Compound; Space group; Method; CBM effective mass [m₀]
rubidium erbium molybdenum oxide (Rb5ErMo4O16); No. 13; DFT-r2SCAN; 19.00
Ba3InAs3; Pnma; r2SCAN+rVV10; 0.42
C12H20MnN6O8S2; No. 12; r2SCAN+rVV10; 4.70
potassium lanthanum sulfide (KLaS4); No. 125; r2SCAN+rVV10; 0.69
rubidium lithium arsenide (RbLi2As); No. 59; r2SCAN+rVV10; 0.27
terbium erbium yttrium nitride (TbEr2YN4); No. 10; DFT-r2SCAN; 0.20
cesium beryllium hydride (CsBe2H5); No. 213; DFT-r2SCAN; 1.60
bismuth gallium chloride (BiGaCl4); No. 15; r2SCAN+rVV10; 0.81
K2PaBr2Cl4; No. 139; r2SCAN+rVV10; 7.60
yttrium gold telluride (YAuTe2); No. 113; r2SCAN+rVV10; 0.27
FeSCl7; No. 14; r2SCAN+U+rVV10; 14.00
Sr6NbO8; Fm-3m; DFT-r2SCAN; 1.10